PET-MAD-S 1.6 (machine-learned potential) predicts that monoclinic C₄Ti₂VZr (C2/m) (-3.6% biaxial strain in the (001) plane) has an E(ε) − E(0) of 49.15 meV atom⁻¹ and a mean in-plane normal stress in the tension-positive convention of -22.00 GPa.

DFT (PBEsol) gives trigonal O₈SrTiV₂ (P-3m1) (+3.6% biaxial strain in the (11-20) plane) an E(ε) − E(0) of 13.18 meV atom⁻¹ and a mean in-plane normal stress in the tension-positive convention of 4.157 GPa.

DFT (r2SCAN) gives rhombohedral Al₄GaN₂P₃ (R3m) (+1.6% biaxial strain in the (10-10) plane, other dimensions held) an E(ε) − E(0) of 6.812 meV atom⁻¹ and a mean in-plane normal stress in the tension-positive convention of 4.119 GPa.

MS0 predicts that WO3 (Pm-3m) (+4.5% shear strain between [110] and [001]) has an E(ε) − E(0) of 6.363 meV atom⁻¹ and a σ_shear of 3.280 GPa.

GFN1-xTB (tight binding) predicts that orthorhombic As₂In₃P (Imm2) (+1.6% biaxial strain in the (001) plane, other dimensions held) has an E(ε) − E(0) of 5.138 meV atom⁻¹ and a mean in-plane normal stress in the tension-positive convention of 1.804 GPa.

MACE-MPA-0 (machine-learned potential) gives tetragonal Ir₂Mo₅Ti (P-4m2) (+4.5% uniaxial strain along [100], other dimensions held) an E(ε) − E(0) of 31.14 meV atom⁻¹ and a uniaxial normal stress (compression negative) of 13.74 GPa.

MACE-MPA-0 (machine-learned potential) predicts that tetragonal Co₂Si₂Zr (I4/mmm) (-1.5% biaxial strain in the (100) plane) has an E(ε) − E(0) of 7.664 meV atom⁻¹ and a mean in-plane normal stress in the tension-positive convention of -6.197 GPa.

hybrid DFT (HSE06) gives cubic Ba₆O₈Sn (Fm-3m) (+3% biaxial strain in the (001) plane, other dimensions held) (remark: doubtful: two programs disagree under PBEsol) an E(ε) − E(0) of 18.68 meV atom⁻¹.

ADP (force field) gives Ni (+1% biaxial strain in the (110) plane) an E(ε) − E(0) of 2.418 meV atom⁻¹ and a mean in-plane normal stress in the tension-positive convention of 3.508 GPa.

MACE-MPA-0 (machine-learned potential) gives orthorhombic Co₂Ni₃Si₁₀ (Immm) (+1.2% biaxial strain in the (001) plane) an E(ε) − E(0) of 3.248 meV atom⁻¹ and a mean in-plane normal stress in the tension-positive convention of 3.191 GPa.

SevenNet-0 (machine-learned potential) gives rhombohedral ordered Sn₀.₄Si₀.₂Ge₀.₄ (R3m) (+1.2% biaxial strain in the (0001) plane) an E(ε) − E(0) of 1.394 meV atom⁻¹ and a mean in-plane normal stress in the tension-positive convention of 0.699 GPa.

PET-MAD-S 1.6 (machine-learned potential) predicts that L12 Pt₃Sn (+1.8% shear strain between [110] and [001]) has an E(ε) − E(0) of 1.092 meV atom⁻¹ and a σ_shear of 1.204 GPa.

DFT (PBEsol) predicts that La3FeAl2O9 (Cmmm) (-0.8% uniaxial strain along [010]) (remark: doubtful) has an E(ε) − E(0) of 0.668 meV atom⁻¹ and a uniaxial normal stress (compression negative) of -2.571 GPa.

GFN1-xTB (tight binding) gives rhombohedral Ge₂Si₃Sn₂ (R3m) (-0.8% biaxial strain in the (0001) plane) an E(ε) − E(0) of 1.151 meV atom⁻¹ and a mean in-plane normal stress in the tension-positive convention of -0.921 GPa.

DFT (PBEsol) gives trigonal Cs₂ScSe₄Y (P-3m1) (+3.6% biaxial strain in the (11-20) plane, other dimensions held) an E(ε) − E(0) of 21.14 meV atom⁻¹ and a mean in-plane normal stress in the tension-positive convention of 2.968 GPa.

rev-vdW-DF2 gives GeI3 (R-3) (+3% biaxial strain in the (10-10) plane) an E(ε) − E(0) of 3.477 meV atom⁻¹ and a mean in-plane normal stress in the tension-positive convention of 0.406 GPa.

DFT (r2SCAN) gives orthorhombic ordered Sn₀.₁Ge₀.₁Si₀.₈ (Imm2) (+2% uniaxial strain along [001]) an E(ε) − E(0) of 3.235 meV atom⁻¹ and a uniaxial normal stress (compression negative) of 2.445 GPa.

MACE-MPA-0 (machine-learned potential) predicts that Co3Ni (P63/mmc) (-2.4% uniaxial strain along [1-100], other dimensions held) has an E(ε) − E(0) of 7.827 meV atom⁻¹ and a uniaxial normal stress (compression negative) of -9.978 GPa.

N12 predicts that tetragonal GeO₈Zr₃ (I-42m) (+3.6% shear strain between [001] and [110]) has an E(ε) − E(0) of 1.198 meV atom⁻¹ and a σ_shear of 1.028 GPa.

AM05 predicts that α-quartz GeO₂ (P3₁21) (-1% uniaxial strain along [0001]) has an E(ε) − E(0) of 0.389 meV atom⁻¹ and a uniaxial normal stress (compression negative) of -0.956 GPa.

MACE-MPA-0 (machine-learned potential) gives HgZn3S2Se2 (R3m) (+2% biaxial strain in the (0001) plane, other dimensions held) an E(ε) − E(0) of 6.603 meV atom⁻¹ and a mean in-plane normal stress in the tension-positive convention of 2.151 GPa.

PET-OMAD-S (machine-learned potential) gives tetragonal As₂Si₂TaV (P4mm) (+1.2% biaxial strain in the (110) plane) an E(ε) − E(0) of 5.016 meV atom⁻¹ and a mean in-plane normal stress in the tension-positive convention of 4.341 GPa.

DFT (PBEsol) predicts that PX-phase O₃PbTi (-1.2% uniaxial strain along [001]) has an E(ε) − E(0) of 1.059 meV atom⁻¹ and a uniaxial normal stress (compression negative) of -1.925 GPa.

PET-OMAD-S (machine-learned potential) gives rhombohedral Al₅W (R32) (-2% biaxial strain in the (10-10) plane) an E(ε) − E(0) of 11.51 meV atom⁻¹ and a mean in-plane normal stress in the tension-positive convention of -6.033 GPa.

GFN1-xTB (tight binding) gives rhombohedral PtS₆Se₂Zr₃ (R-3m) (+0.8% uniaxial strain along [0001]) an E(ε) − E(0) of 0.123 meV atom⁻¹ and a uniaxial normal stress (compression negative) of 0.257 GPa.

DFT (r2SCAN) predicts that thortveitite-type In₂O₇Si₂ (+1.6% uniaxial strain along [001]) has an E(ε) − E(0) of 1.370 meV atom⁻¹ and a uniaxial normal stress (compression negative) of 2.492 GPa.

rigid-ion Morse (force field) gives monoclinic CrLiO₂ (C2/m) (-1.5% biaxial strain in the (001) plane) (remark: doubtful: it relaxed to a cell whose proportions differ from the given one's by over 8%) an E(ε) − E(0) of 5.246 meV atom⁻¹ and a mean in-plane normal stress in the tension-positive convention of -6.514 GPa.

CHGNet 0.3.0 (machine-learned potential) gives tetragonal Ge₂Ir₂U (I4/mmm) (+1% biaxial strain in the (001) plane) (remark: not the ground state) an E(ε) − E(0) of 1.018 meV atom⁻¹ and a mean in-plane normal stress in the tension-positive convention of 0.789 GPa.

DFT (PBEsol) predicts that LaSc3As4Se4 (Pm) (+2.25% biaxial strain in the (010) plane) has an E(ε) − E(0) of 9.004 meV atom⁻¹ and a mean in-plane normal stress in the tension-positive convention of 3.073 GPa.

rVV10 gives rhombohedral C (R-3m) (+1% uniaxial strain along [0001]) an E(ε) − E(0) of 0.116 meV atom⁻¹ and a uniaxial normal stress (compression negative) of 0.399 GPa.

DFT (r2SCAN) gives orthorhombic AsGa₆P₅ (C222) (+1.6% uniaxial strain along [010]) an E(ε) − E(0) of 1.646 meV atom⁻¹ and a uniaxial normal stress (compression negative) of 1.657 GPa.

DFT (r2SCAN) predicts that rhombohedral Al₂Ga₅P₄Sb₃ (R3m) (-2.4% biaxial strain in the (10-10) plane) has an E(ε) − E(0) of 12.96 meV atom⁻¹ and a mean in-plane normal stress in the tension-positive convention of -3.713 GPa.